First-principles data

With PBE, we obtain for V_N (q = 0) in Al3N2P (Imm2) (30-atom cell) (remark: doubtful) a net μ_spin per cell of 0.973 μB.
With PBE+rVV10L, we obtain for the (001) surface of rock-salt TlBr (Fm-3m) (13.5 Å film) a computed lowest direct bandgap of 2.609 eV. In the lab, bulk TlBr (CsCl structure, Pm-3m) shows a smallest direct gap of 3.02 eV (4.2 K, X6+ to X6-).
With optB86b-vdW, we obtain for Pb_Mo in MoCoSi (F-43m) (1 in 8) a net μ_spin per cell of 0.001 μB and a largest local spin magnetic moment μ_spin of 0.001 μB.
With HSE06@PBE, we obtain for a sheet of InGaSSe (R3m) (2 layers) a computed lowest direct bandgap of 2.011 eV.
With r2SCAN, we obtain for Zn_Cd (q = 0) (site 2 of 2) in CdZn3O4 (P3m1) (48-atom cell) an average outward movement of the atoms coordinating the defect site of -0.188 Å and a maximum host-atom displacement of 0.242 Å.
Calculations on the (0001) Mg surface (R-3m) (5.2 Å film) with LDA (remark: doubtful: it includes the strain energy of another functional's geometry) yield a surface energy of 0.7 J/m^2. Experimentally, Mg (P63/mmc) has a mean surface energy of 0.79 J/m².
Calculations on a (0001) film of MgTiO3 (about 9 Å thick) with HSE06 yield a computed band gap of 3.6 eV.
Calculations on Sn_As (4-fold site) in YCuAs2 (P4/nmm) (1 in 16) with PBE yield an electronic DOS in a window of about ±0.4 eV centered on the Fermi energy of 0.285 states/eV per atom.
Calculations on the (110) bcc In surface (16.2 Å film) with PBE yield a ⟨dNN⟩ of 3.285 Å, a slab thickness between the outermost nuclei of 13.50 Å and a min. internuclear distance of 3.284 Å.
With PBE, we obtain for LaRu3B2 (P6/mmm) a computed band gap of 0.0 eV.
Calculations on a sheet of TiSTe (P3m1) (4 layers) with r2SCAN (remark: doubtful) yield an electronic DOS in a window of about ±0.2 eV centered on the Fermi energy of 0.320 states/eV per atom.
With MACE-MPA-0 (machine-learned potential), we obtain for Al3InSbAs3 (R3m) a mean atomic volume of 26 Å³ per atom.
With PBE, we obtain for the (11-20) surface of TaCu (R-3m) (5.6 Å film) an electronic DOS in a window of about ±0.2 eV centered on the Fermi energy of 0.954 states/eV per atom.
With PBE+D3(BJ), we obtain for Hg2STe (R3m) an electronic DOS in a window of about ±0.4 eV centered on the Fermi energy of 0.078 states/eV per atom.
With r2SCAN, we obtain for V_Ge (q = 0) (next to 4 Ge) in GeSi2 (P3m1) (48-atom cell, Ge-rich) (remark: doubtful: it includes the strain energy of another functional's geometry) a defect formation energy of 2.7 eV.
Calculations on the (110) surface of Ni2GaAl (Fm-3m) (8.1 Å film) with r2SCAN yield a ⟨dNN⟩ of 2.433 Å, a slab thickness between the outermost nuclei of 6.359 Å and a min. internuclear distance of 2.386 Å.
With LDA, we obtain for a sheet of InGaS2 (P63mc) (1 layer) a computed lowest direct bandgap of 1.901 eV.
Calculations on In_Si (site 7 of 8) in 24R-SiC (R3m) (12.5% In) with RPBE (remark: doubtful) yield a computed widest band gap in the vicinity of the Fermi level of 0.268 eV. Experiment gives undoped SiC (24R, R3m) a band gap of 2.73 eV (8 K, exciton energy gap).
With LAK, we obtain for Cd3F2BrCl3 (Fmm2) (remark: doubtful: it includes the strain energy of another functional's geometry) a formation energy from the elements of -1.7 eV atom⁻¹.
Calculations on In_Al in Ti2AlN MAX phase (1 in 8) with PBE yield a substitution energy of 0.5 eV.
With PBE, we obtain for Sb_Ge (site 2 of 4) in Ge4Si3C (Pm) (12.5% Sb) an electronic DOS in a window of about ±0.4 eV centered on the Fermi energy of 0.190 states/eV per atom.
With LDA, we obtain for the (001) MnP-type CrP surface (5.9 Å film) (remark: doubtful: it includes the strain energy of another functional's geometry) a surface energy of 2.9 J/m^2.
Calculations on Fe_Ru in Ru (Fm-3m) (1 in 27) with PBEsol yield an electronic DOS in a window of about ±0.4 eV centered on the Fermi energy of 1.045 states/eV per atom, a spin polarization near the Fermi level of -2.23 %, a net μ_spin per cell of 1.415 μB and a largest local spin magnetic moment μ_spin of 2.046 μB.
With PBEsol, we obtain for a (111) film of Au (about 7 Å thick, with Ni for the outermost Au) an electronic DOS in a window of about ±0.2 eV centered on the Fermi energy of 2.172 states/eV per atom, a spin polarization near the Fermi level of -81.27 % and a largest local spin magnetic moment μ_spin of 0.688 μB.